compound; case; functional; remark; Ea,app (from the gas-phase reactant) [eV]
surface reaction CH3CH2I(ads) → C2H5(ads) + I(ads) on Ru(0001) precovered with 1.9 ethylcyclopentadienyl groups per nm²; periodic surface cell of 1.59 square nanometres; rev-vdW-DF2; "this method missed its lab check on clean surfaces' barriers; any barrier to entering the layer is left out; further bonds break past the saddle"; -1.08
decomposition of surface-bound MoCl5 to surface-bound MoCl4 and Cl on Mo(321) with 5.4 coadsorbed Si atoms per nm²; periodic surface cell of 1.11 square nanometres; r²SCAN+rVV10//rev-vdW-DF2; the same calculation in rev-vdW-DF2 missed its lab check on clean surfaces' barriers; -4.48
reaction Rh(C2H4)2(acac)* → Rh(C2H4)(acac)* + C2H4* on Rh(111) precovered with 23.5 B per nm²; 1.57 nm² cell, acac: acetylacetonate; r²SCAN+rVV10//rev-vdW-DF2; "the same calculation in rev-vdW-DF2 missed its lab check on clean surfaces' barriers; the layer has a lower arrangement that the search missed; the surface itself rearranges; the search may have missed a lower arrangement of the layer; the slab's lower magnetic state isn't used"; -1.85
the reaction Ir(CH2CHCH2)(CO)3* → Ir(CH2CHCH)(CO)3* + H* on Ir(211) precovered with 5.5 H per nm²; 1.82 nm² cell; RPBE//rev-vdW-DF2; -; -0.36
WOCl4* dissociation into WCl4* and O* on the Si-terminated (112) surface of tetragonal WSi2 with 18.5 preadsorbed W atoms per nm²; periodic surface cell of 1.24 square nanometres; optB88-vdW//rev-vdW-DF2; "the same calculation in rev-vdW-DF2 missed its lab check on clean surfaces' barriers; the barrier may be far too high, as the path may not begin at the reactant's lowest pose; the saddle has no imaginary mode on a rigid slab; the layer is metastable; further bonds break past the saddle"; -6.56